Task: estimate the PBEsol + Boltzmann transport with electron-phonon scattering result for IrSn₂ (Fm3̄m) (remark: the same calculation in r2SCAN missed its lab check on Hall coefficients for a constant mean free path).
Answer: weak-field ordinary Hall coefficient at 295 K 3.75 ×10⁻¹⁰ m³/C and μ_Hall (T = 295 K, e-ph scattering only) 24 cm²/(V s)

Q: What does HSE06 + Boltzmann transport with a constant relaxation time give for skutterudite RhP₃ (r2SCAN-relaxed structure) (remark: the same calculation in r2SCAN missed its lab check on Hall coefficients for a constant mean free path; its Fermi surface is small, so slight doping could change this greatly; the mean Hall coefficient's sign depends on the scattering that is assumed)?
A: The weak-field ordinary Hall coefficient at 295 K is 2390 ×10⁻¹⁰ m³/C.

Q: What does HSE06 + Boltzmann transport with a constant mean free path give for antiperovskite Ti₃AlN (r2SCAN-relaxed structure) (remark: the same calculation in r2SCAN missed its lab check; the lattice has imaginary phonons at 295 K in one or more functionals)?
A: The weak-field ordinary Hall coefficient at 295 K is 1.01 ×10⁻¹⁰ m³/C.

Q: What does r2SCAN + spin-orbit coupling + Boltzmann transport with a constant relaxation time give for HfNi₃ (R3̄m) (r2SCAN-relaxed structure) (remark: the same calculation in r2SCAN missed its lab check on Hall coefficients for a constant mean free path; the mean Hall coefficient's sign depends on the scattering that is assumed; so anisotropic that a polycrystal's value can lie far from the mean)?
A: The ordinary low-field Hall coefficient RH for B ∥ a at 295 K (negative for electrons) is 12.5 ×10⁻¹⁰ m³/C, the low-field ordinary RH (295 K, H ∥ c) is 44.7 ×10⁻¹⁰ m³/C and the low-field ordinary Hall constant at 295 K, averaged over field directions (positive if hole-like) is 23.2 ×10⁻¹⁰ m³/C.

Task: estimate the LAK + Boltzmann transport with a constant relaxation time result for L21 Cu₂HfAl (r2SCAN-relaxed structure) (remark: the same calculation in r2SCAN missed its lab check on Hall coefficients for a constant mean free path).
Answer: weak-field ordinary Hall coefficient at 295 K -2.14 ×10⁻¹⁰ m³/C

Q: What does r2SCAN + spin-orbit coupling + Boltzmann transport with a constant relaxation time give for LaOsGe₃ (I4mm) (r2SCAN-relaxed structure) (remark: the same calculation in r2SCAN missed its lab check on Hall coefficients for a constant mean free path)?
A: The ordinary low-field Hall coefficient RH for B ∥ a at 295 K (negative for electrons) is 4.07 ×10⁻¹⁰ m³/C, the low-field ordinary RH (295 K, H ∥ c) is 3.26 ×10⁻¹⁰ m³/C and the low-field ordinary Hall constant at 295 K, averaged over field directions (positive if hole-like) is 3.80 ×10⁻¹⁰ m³/C.

Task: estimate the r2SCAN + spin-orbit coupling + Boltzmann transport with a constant relaxation time result for RbC₈ (Fddd) (r2SCAN-relaxed structure, a < b < c) (remark: the same calculation in r2SCAN missed its lab check on Hall coefficients for a constant mean free path; so anisotropic that a polycrystal's value can lie far from the mean).
Answer: ordinary low-field Hall coefficient RH for B ∥ a at 295 K (negative for electrons) -7.13 ×10⁻¹⁰ m³/C, ordinary RH at 295 K (H ∥ b, low-field limit, negative if electron-like) 3.57 ×10⁻¹⁰ m³/C, low-field ordinary RH (295 K, H ∥ c) 2.70 ×10⁻¹⁰ m³/C and low-field ordinary Hall constant at 295 K, averaged over field directions (positive if hole-like) -0.288 ×10⁻¹⁰ m³/C

Q: What does LAK + Boltzmann transport with a constant relaxation time give for NbSn₂ (Fddd) (r2SCAN-relaxed structure, a < b < c) (remark: the same calculation in r2SCAN missed its lab check on Hall coefficients for a constant mean free path; a component's sign depends on the scattering that is assumed)?
A: The ordinary low-field Hall coefficient RH for B ∥ a at 295 K (negative for electrons) is -6.23 ×10⁻¹⁰ m³/C, the ordinary RH at 295 K (H ∥ b, low-field limit, negative if electron-like) is -6.05 ×10⁻¹⁰ m³/C, the low-field ordinary RH (295 K, H ∥ c) is -8.66 ×10⁻¹⁰ m³/C and the low-field ordinary Hall constant at 295 K, averaged over field directions (positive if hole-like) is -6.98 ×10⁻¹⁰ m³/C.

Q: What does r2SCAN + spin-orbit coupling + Boltzmann transport with a constant relaxation time give for Heusler Ni2ZrIn (Fm-3m) (r2SCAN structure) (remark: the same calculation in r2SCAN missed its lab check on Hall coefficients for a constant mean free path; the mean Hall coefficient's sign depends on the scattering that is assumed)?
A: The weak-field ordinary Hall coefficient at 295 K is 0.099 ×10⁻¹⁰ m³/C.

Task: estimate the PBEsol + Boltzmann transport with a constant mean free path result for Ni₂SbTe₂ (P6₃/mmc) (r2SCAN-relaxed structure) (remark: the same calculation in r2SCAN missed its lab check; without dispersion, so weakly bound layers or chains may lie too far apart; a component's sign depends on the scattering that is assumed; so anisotropic that a polycrystal's value can lie far from the mean).
Answer: ordinary low-field Hall coefficient RH for B ∥ a at 295 K (negative for electrons) -1.95 ×10⁻¹⁰ m³/C, low-field ordinary RH (295 K, H ∥ c) 3.96 ×10⁻¹⁰ m³/C and low-field ordinary Hall constant at 295 K, averaged over field directions (positive if hole-like) 0.019 ×10⁻¹⁰ m³/C

Q: What does r2SCAN + spin-orbit coupling + Boltzmann transport with a constant relaxation time give for YAgPb (P6̄2m) (r2SCAN-relaxed structure) (remark: the same calculation in r2SCAN missed its lab check on Hall coefficients for a constant mean free path; so anisotropic that a polycrystal's value can lie far from the mean)?
A: The ordinary low-field Hall coefficient RH for B ∥ a at 295 K (negative for electrons) is -20.9 ×10⁻¹⁰ m³/C, the low-field ordinary RH (295 K, H ∥ c) is 108 ×10⁻¹⁰ m³/C and the low-field ordinary Hall constant at 295 K, averaged over field directions (positive if hole-like) is 22.2 ×10⁻¹⁰ m³/C.

Task: estimate the PBEsol + Boltzmann transport with a constant mean free path result for ScRuP (P6̄2m) (r2SCAN-relaxed structure) (remark: the same calculation in r2SCAN missed its lab check; so anisotropic that a polycrystal's value can lie far from the mean).
Answer: ordinary low-field Hall coefficient RH for B ∥ a at 295 K (negative for electrons) -1.73 ×10⁻¹⁰ m³/C, low-field ordinary RH (295 K, H ∥ c) 48.8 ×10⁻¹⁰ m³/C and low-field ordinary Hall constant at 295 K, averaged over field directions (positive if hole-like) 15.1 ×10⁻¹⁰ m³/C